Q: What does RPBE//rev-vdW-DF2 give for pyrite-type silicon diphosphide (remark: not checked against measurements)?
A: The free energy of formation from the elements (solid Si + black phosphorus) at 200 °C, harmonic approximation is -0.104 eV/atom, the free energy of formation from the elements (solid Si + black phosphorus) at 300 °C, harmonic approximation is -0.101 eV/atom and the free energy of formation from the elements (solid Si + black phosphorus) at 400 °C, harmonic approximation is -0.099 eV/atom.

Task: estimate the LDA result for wurtzite-structure Al0.67Sc0.33N with 8.33% of its cation sites occupied by La ((0001) film, in-plane biaxial strain -2%, a single quasi-random Al28Sc16La4N48 configuration) (remark: the same calculation in r2SCAN+rVV10 missed its lab check).
Answer: ε∞,⊥ 5.97 and extraordinary component of the high-frequency dielectric tensor, E ∥ c 6.09

Q: What does PBEsol give for rutile TiO2 with 1 Ti replaced by Sc and 1 O by Cl in a supercell of 8 formula units (stress-free monoclinic cell (Cm), most stable ordering examined, axes of the rutile prototype with a ≤ b, constant-strain values for one domain at 0 K) (remark: the same calculation in r2SCAN+rVV10 missed its lab check; seems to include a switch that may be irreversible; the cell is polar, so this may be a frozen ferroelectric's response; undoped rutile TiO2 comes out much too soft)?
A: The differential permittivity along a averaged over fields from −1 to +1 MV/cm is 122, the P(1 MV/cm) − P(0) along a in the stiffer sense is 5.89 μC cm⁻², the stored energy density ∫E dP from 0 to 1 MV/cm along a, in the stiffer sense is 2.77 J/cm³, the induced polarization P_ind (1 MV/cm, E ∥ a, softer sense) is 15.50 μC cm⁻² and the volumetric energy density on charging to 1 MV cm⁻¹ in the dielectrically softer sense along a is 2.95 J/cm³.

Task: estimate the rev-vdW-DF2//r²SCAN+rVV10 result for the reaction MoO2Cl2 → MoO2Cl* + Cl* at a full inhibitor layer of hexafluoroacetylacetone (enol) (bound by Hhfac → C5HO2F6* + ½ H2; 2.8 per nm²) on bare TiN(100) (1.78 nm² cell) (remark: not checked against measurements; an unconfirmed saddle; its electronic state is in doubt).
Answer: activation energy from the adsorbed state 1.03 eV

Task: estimate the transition-state theory on RPBE with r²SCAN+rVV10's prefactor result for a single Mo adatom on bare TiC(100) (remark: the same calculation in r2SCAN+rVV10 missed its lab check on barriers).
Answer: site-to-site jump frequency per path along the easiest direction at 25 °C 9e-06 s⁻¹, site-to-site jump frequency per path along the easiest direction at 100 °C 0.038 s⁻¹, site-to-site jump frequency per path along the easiest direction at 250 °C 520 s⁻¹ and site-to-site jump frequency per path along the easiest direction at 400 °C 100000 s⁻¹

Q: What does LAK on r²SCAN geometries give for a Ga atom (bonded to 4 O at 1.83 to 1.86 Å) in InGaZnO4 with an amorphous structure (defect-free, melt-quenched sample 4) (remark: such values missed their lab check; a learned potential made the glass)?
A: The ⁷¹Ga quadrupole coupling C_Q (eQV_zz/h) is 19.9 MHz.

Task: estimate the HSE06 ΔSCF on r²SCAN+rVV10 geometries result for a C atom (in CH3In; bonded to 3 H and In) of reacted InMe3 (split into CH3In (on Si) and 2 × CH3 (on Si)) on pristine p(2×2)-reconstructed Si(100) with buckled dimers (surface coverage 0.85 nm⁻²) (remark: not checked against measurements; other products may be lower).
Answer: shift in carbon 1s binding energy from that of carbon bonded to 3 H and In in trimethylindium vapour -0.76 eV

Task: estimate the RPBE on r²SCAN geometries result for the coherent twin boundary on (111) in Ag (Fm-3m) (under 3% tensile strain along the plane's normal, counting the work against that constant stress) (remark: not checked against measurements).
Answer: planar fault energy 2.4 mJ/m²

Task: estimate the RPBE//rev-vdW-DF2 result for Al(N(CH3)2)(CH3)2 adsorbed on Mo(110) (remark: the same calculation in rev-vdW-DF2 missed its lab check; some starts fell apart, so it may be short-lived).
Answer: adsorption energy ΔE_ads (exothermic negative) -0.86 eV and formation energy (reference phases: Al(s), CH4(g), NH3(g), H2(g)) 2.54 eV

Task: estimate the LAK on r²SCAN geometries result for a Ga atom (bonded to 4 O; 3.36 Å from the defect) at interstitial H (charge -1; as H on metal; nearest metals Zn at 1.7 Å, Zn at 1.8 Å, Zn at 2.6 Å, Zn at 3.3 Å and Zn at 3.3 Å) in Ga-Zn-O in the amorphous phase (Ga:Zn at. ratio 1:5) (remark: such values missed their lab check; a learned potential made the glass; usually not the lowest form at this charge).
Answer: ⁷¹Ga quadrupole coupling C_Q (eQV_zz/h) 9.7 MHz

Q: What does r²SCAN ΔSCF on r²SCAN+rVV10 geometries give for an O atom (in ClMoO2; bonded to Mo) of the adsorbed product of the step MoO2Cl2 → MoO2Cl* + Cl* on clean wz-ZnO(10-10) surface (surface coverage 0.75 nm⁻²) (remark: its lab check passed, but had no case like this; the product may have lower forms)?
A: The O 1s BE shift from the substrate line (initial-state part only) is 1.25 eV.

Q: What does r²SCAN+rVV10 give for the reaction N-H* + HfCl4 → N-HfCl3* + HCl at a full inhibitor layer of 1,2,4-triazole (bound by triazole + NH2* → C2H2N3* + NH3; 3.4 per nm²) on amorphous Si3N4 with 4.3 NH2 and 4.3 NH per nm² (1.16 nm² cell) (remark: one patch of a glass that a learned potential made; the slab has a lower form)?
A: The QTAIM charge of the reacting N atom at the transition state is -2.15 e, the QTAIM charge of the reacting H atom at the transition state is 0.37 e, the QTAIM charge of the reacting Hf atom at the transition state is 2.48 e and the QTAIM charge of the reacting Cl atom at the transition state is -0.44 e.

Task: estimate the ωB97M-V/SMD//B3LYP-D4 result for the splitting of SiH2(GeH3)-GeH3 (model cluster for SiGe) at its Si–Ge bond by the OH⁻ anion together with the N(CH3)4⁺ cation in aqueous medium (3 extra explicit H2O, [preassociated etchant] = 1 M, associative mechanism) (remark: this method missed its lab check; no saddle was found, so a constrained structure stands in for it).
Answer: ΔG(isolated reactants → transition state 2) for cleavage of the Si–Ge bond at 25 °C 20.6 kJ/mol

Task: estimate the ωB97M-V//r²SCAN+rVV10 result for the reaction O-H* + AlMe2Cl → O-AlMeCl* + CH4 (first ligand exchange) on α-cristobalite SiO2(101) surface with a single-silanol density of 4.9 nm⁻² (1.63 nm² surface cell) (remark: r2SCAN+rVV10 missed its lab check on barriers).
Answer: activation barrier relative to the adsorbed state 0.83 eV, energy of the transition state above the separated reactants -0.58 eV and reverse barrier height with respect to the products in their adsorbed state 2.36 eV

Task: estimate the LAK on r²SCAN geometries result for an O atom (bonded to 1 In and 2 Ga; 2.83 Å from the defect) at interstitial H (charge -1; as a hydroxyl; nearest metals Ga at 2.4 Å, In at 2.5 Å, Ga at 2.8 Å, Ga at 2.9 Å and In at 3.0 Å) in amorphous indium gallium zinc oxide with an atomic ratio of In:Ga:Zn = 1:2:1 (remark: such values missed their lab check; a learned potential made the glass; it may ionize in a larger cell; metals trap two of the electrons, and in HSE06 such forms are almost never as stable as charge +1; includes a lasting rearrangement of the glass).
Answer: ¹⁷O quadrupole coupling C_Q (eQV_zz/h) 4.87 MHz

Task: estimate the harmonic transition-state theory on RPBE//rev-vdW-DF2 result for Rh(C2H5)F3(ads) → Rh(C2H5)F2(ads) + F(ads) on RhAl(110) with mixed Al/Rh termination.
Answer: log₁₀ of the forward rate constant kf (s⁻¹) at 200 °C 11.8, log₁₀ of the forward rate constant kf (s⁻¹) at 300 °C 12.2, log₁₀ of the forward rate constant kf (s⁻¹) at 400 °C 12.4 and log10 of the reverse rate coefficient in s⁻¹ per surface site at 300 °C, for unit coverages of the reacting species 6.9

Task: estimate the r²SCAN-D4//ωB97X-D3(BJ) result for electron-impact ion-pair formation from gas-phase GaCl2(NH2) yielding GaCl2⁺ and NH2⁻ (remark: not checked against measurements).
Answer: thermodynamic threshold energy at 0 K 11.20 eV

Q: What does ωB97M-V//ωB97X-D3(BJ) give for the reaction RhHCl(g) + e⁻ → RhH⁻(g) + Cl(g) (remark: not checked against measurements)?
A: The thermodynamic threshold energy at 0 K is 2.43 eV.

Q: What does optB88-vdW//rev-vdW-DF2 give for a (102)-oriented surface of rhodium monosilicide (Pnma) (outer planes as cut: Si/Rh/Si/RhSi at depths of 0.0/0.3/0.4/0.8 Å, axes: 5.6 × 3.1 × 6.4 Å) (remark: not checked against measurements)?
A: The WF is 4.94 eV.

Q: What does r²SCAN+rVV10 on r²SCAN geometries give for cleavage on the (111) plane of CeO2 (Fm-3m) (fluorite-type structure, cut between atomic planes 1.57 Å apart, with O outermost on both sides) (remark: not checked against measurements)?
A: The relaxed cleavage energy (sum over both faces, 1×1 cell) is 2.13 J/m2, the ideal work of separation W_sep to create two unrelaxed surfaces is 2.16 J/m2 and the σ_max of the rigid traction–separation curve (estimated at the r²SCAN peak position) is 16.2 GPa.

Q: What does ωB97M(2)//PBE0-D3(BJ) give for the gas-phase reaction AlH2(CH3CH(CH3)O) → AlH2(CH3) + CH3CHO (remark: the same calculation in ωB97M-V missed its lab check on main-group barriers; the saddle lies below the separated products)?
A: The Eyring activation enthalpy at 298 K (single step) is 164.8 kJ/mol.

Q: What does B2GP-PLYP-D3(BJ)//ωB97X-D3(BJ) give for gaseous OsCp (name: (cyclopentadienyl)osmium) (remark: a structure keeps a stray imaginary mode)?
A: The ionisation energy (vertical) is 6.05 eV.

Task: estimate the r²SCAN+rVV10 on rescaled PBEsol geometries result for the solute W on the (100) surface of Cu (Fm-3m) (unreconstructed, with the step along [011], on the vicinal (9 -1 1) surface with terraces 11.4 Å wide, one W per 7.6 Å of step, with W as an adatom on the terrace) (remark: relaxed with another moment than this method's).
Answer: μ(W) 2.4 Bohr magnetons

Task: estimate the harmonic transition-state theory on RPBE//rev-vdW-DF2 result for the reaction CH2CHCHCHO* → CH2CHCHCO* + H* on Rh(111).
Answer: log₁₀ of the forward rate constant kf (s⁻¹) at 200 °C 9.9, log₁₀ of the forward rate constant kf (s⁻¹) at 300 °C 10.4, log₁₀ of the forward rate constant kf (s⁻¹) at 400 °C 10.8 and log10 of the reverse rate coefficient in s⁻¹ per surface site at 300 °C, for unit coverages of the reacting species 7.6